Within r²SCAN, Cl at a vacancy trap on the Ti sublattice of TiB2 [P6/mmm] (chlorine with 6 B and 2 Ti in its coordination shell) is found to have a d_min(Cl-B) of 2.03 Å, a d_min(Cl-Ti) of 2.33 Å and an off-center displacement of Cl from the vacancy at the nearest ideal Ti site of 0.88 Å.